Calculations on a surface W atom (bonded to 10 W, and to Ru of the adsorbate; 0.1 Å above the adsorbate-free surface's top heavy atom) beside intact adsorbed RuCp2 on bare W(110) (coverage 0.88 per nm²) with r²SCAN on r²SCAN+rVV10 geometries (remark: partly dissociated, with a bond stretched by over 18%) yield a Bader effective charge of tungsten in the ground state of 0.06 e and a Q_Bader of W (final state, incl. core-hole charge) of -0.53 e.